Computed values

Compound; Symmetry; System; measured; Theory; Remark; Result
AgPdRhHf; Pmmm; -; -; DFT (r2SCAN); -; density of states within about 0.4 eV of the Fermi level 0.281 states/eV per atom
SnGeSTe; R3m; -; -; MACE-MPA-0 (machine-learned potential); -; "shear modulus (Hill average) 14.55 GPa; Young's modulus (Hill average) 38.31 GPa; elastic constant C11 66.63 GPa; elastic constant C12 24.27 GPa; elastic constant C13 25.74 GPa; elastic constant C33 38.88 GPa"
AlCdZnRh4Ti; P4/mmm; 1 + 1 superlattice; -; PET-MAD-S 1.6 (machine-learned potential); -; "elastic constant C44 88.25 GPa; highest zone-centre vibration of the computed cell 300.7 cm⁻¹; Poisson's ratio (Hill average) 0.304; longitudinal speed of sound in a polycrystal 5.416 km/s; transverse speed of sound in a polycrystal 2.873 km/s; elastic Debye temperature 392.7 K"
Sr2AgHgBi2; P3m1; 2 + 2 superlattice; -; DFT (r2SCAN); -; "density of states within about 0.4 eV of the Fermi level 0.221 states/eV per atom; shear modulus (Hill average) 17.89 GPa; Young's modulus (Hill average) 46.29 GPa; Poisson's ratio (Hill average) 0.294; longitudinal speed of sound in a polycrystal 2.792 km/s; transverse speed of sound in a polycrystal 1.508 km/s"
Co2Ir2SiGe; P4/nmm; 2 + 2 superlattice; -; DFT (PBEsol); -; magnetic moment 0.16 μB/atom
InNb4Ti; Amm2; -; -; DFT (PBEsol); -; density of states within about 0.4 eV of the Fermi level 1.129 states/eV per atom
Ru3V; Pm-3m; -; -; DFT (LDA); doubtful: it includes the strain energy of another functional's geometry; formation energy -0.06 eV/atom
AlScCu2O4; R-3m; 1 + 1 superlattice; -; DFT (PBEsol); doubtful: two programs disagree under PBEsol; hole mass (harmonic mean over directions) 1.079 m_e
Hg2CdMgSe4; Pmm2; -; -; DFT (LDA); -; computed band gap 0.00 eV
HgMgCd4Se4Te2; Pmn21; 2 + 2 superlattice; -; DFT (r2SCAN); -; hole mass (harmonic mean over directions) 0.227 m_e
AlCu2Ti; P4/mmm; -; -; DFT (r2SCAN); -; "density of states within about 0.4 eV of the Fermi level 0.455 states/eV per atom; spin polarisation near the Fermi level 16.39 %; largest spin moment on one atom 0.730 μB"
3R-AlCuO2; -; -; -; HSE06+BSE; -; "binding energy of the lowest direct exciton 0.547 eV; energy of the lowest bright exciton 3.626 eV; refractive index at 589 nm with excitons 2.448"
Co2Mo2WTaTi2; Pmm2; 1 + 1 superlattice; -; MACE-MPA-0 (machine-learned potential); -; formation energy -0.04 eV/atom
Al2Cu2Ni2ZrHf; P3m1; 1 + 1 superlattice; -; MGGAC; -; density of states within about 0.4 eV of the Fermi level 0.461 states/eV per atom
TaVSi4; P4/mmm; 1 + 1 superlattice; -; rMS-RPBEl; -; density of states within about 0.4 eV of the Fermi level 0.344 states/eV per atom
Fe2W2ScLa; Pmna; 2 + 2 superlattice; -; DFT (r2SCAN); doubtful: it relaxed to a cell whose proportions differ from the given one's by over 8%; volume 18.2 Å³/atom
AgCu2; Cmcm; -; -; BEEF-vdW; -; density of states within about 0.4 eV of the Fermi level 0.279 states/eV per atom
Ni3Mo; P4/mmm; -; -; LDA (VWN); doubtful; magnetic moment 0.00 μB/atom
MnMgSe2; P4/mmm; 3 + 3 superlattice; -; DFT (PBEsol); not the ground state; formation energy -0.74 eV/atom
PtCs2H2; I4/mmm; -; -; hybrid DFT (HSE06); -; volume 27.1 Å³/atom
Ga3Pd2; P-3m1; -; -; r2SCAN+rVV10; -; density of states within about 0.4 eV of the Fermi level 0.256 states/eV per atom
PbSnCa2AsP; Pm; 2 + 2 superlattice; -; DFT (LDA); -; density of states within about 0.4 eV of the Fermi level 0.243 states/eV per atom
RuTiZrHfN4; P2/m; 1 + 1 superlattice; -; PET-MAD-S 1.6 (machine-learned potential); -; "shear modulus (Hill average) 125.0 GPa; Young's modulus (Hill average) 321.1 GPa; highest zone-centre vibration of the computed cell 579.7 cm⁻¹; Poisson's ratio (Hill average) 0.284; longitudinal speed of sound in a polycrystal 6.703 km/s; transverse speed of sound in a polycrystal 3.682 km/s"
PtSrSi2Ge; I4mm; -; -; HLE17; -; density of states within about 0.4 eV of the Fermi level 0.317 states/eV per atom
Mg2SrBaO8; C2; 2 + 2 superlattice; -; DFT (PBEsol); -; volume 12.7 Å³/atom
CdHgMg4S2Te3Se; Cm; 1 + 1 superlattice; -; TASK; -; hole mass (harmonic mean over directions) 0.398 m_e
ZnFrAs; P-6m2; -; -; HSE12s; -; computed band gap 0.67 eV
post-perovskite SnCaO3; -; -; -; DFT (PBEsol); -; electron effective mass 0.32 m_e
Hf2Zr2FeCoNi2; Amm2; 2 + 2 superlattice; -; DFT (r2SCAN); -; "density 10.01 g/cm³; mean distance to the nearest neighbour 2.636 Å; lattice constant a 16.48 Å; lattice constant b 3.213 Å; lattice constant c 9.673 Å; mean distance from Co to its 9 nearest neighbours 2.664 Å"
fluorite-type Al2Cu; -; -; Al2Cu (C16, I4/mcm): density = 4.357 g/cm³; DFT (r2SCAN); -; "density 4.146 g/cm³; mean distance to the nearest neighbour 2.482 Å; lattice constant a 5.732 Å; mean distance from Cu to its 8 nearest neighbours 2.482 Å"
Sn2Sr3Ba3O2; R-3m; 1 + 1 superlattice; -; hybrid DFT (HSE06); -; computed band gap 0.00 eV
Rb2MnBr2Cl2; Cmm2; 2 + 2 superlattice; -; DFT (PBEsol); not the ground state; "Poisson's ratio (Hill average) 0.313; longitudinal speed of sound in a polycrystal 2.989 km/s; transverse speed of sound in a polycrystal 1.558 km/s; elastic Debye temperature 165.3 K"